Calculated properties

When V4Co2Ni3 in Fmm2, no. 42 is calculated with PET-OMat-S (machine-learned potential), the heat of formation is -0.14 eV per atom.
When Ni10InSn5 in Immm is calculated with DFT-r2SCAN, the heat of formation is -0.06 eV per atom.
We ran r2SCAN+D4 on GaB2P2Sb in P3m1, no. 156 (remark: doubtful: it includes the strain energy of another functional's geometry) and found that its heat of formation is -0.02 eV per atom.
When Fe2Ir3RhPt3 in Cm, no. 8 is calculated with MACE-MPA-0 (machine-learned potential) (remark: not the ground state), the heat of formation is -0.05 eV per atom.
When Cu3Ge in P63/mmc is calculated with DFT-PBEsol, the heat of formation is -0.03 eV per atom.
When Sr2Bi2O2Te3 in C2/m, no. 12 is calculated with MACE-MPA-0+D3(BJ) (machine-learned potential), the heat of formation is -1.48 eV per atom.
When ZrAg4 in I4/m, no. 87 is calculated with DFT (LDA) (remark: doubtful: it includes the strain energy of another functional's geometry), the heat of formation is -0.07 eV per atom.
When Ga6NSb2PAs2 in Pm, no. 6 is calculated with PET-OMAD-S (machine-learned potential), the heat of formation is -0.12 eV per atom.
When Mg2Hg2Pb3GeAs8 in C2, no. 5 is calculated with GAM, the heat of formation is 0.15 eV per atom.
We ran PET-MAD-S 1.6 (machine-learned potential) on SrPdAuSi2 in I-4m2, no. 119 and found that its heat of formation is -0.65 eV per atom.
We ran DFT-PBEsol on HfGeO4 (hafnium germanate) in I4_1/a, no. 88 and found that its heat of formation is -2.67 eV per atom.
When Sc2BiSbS4 in C2, no. 5 is calculated with DFT-HSE06, the heat of formation is -1.34 eV per atom.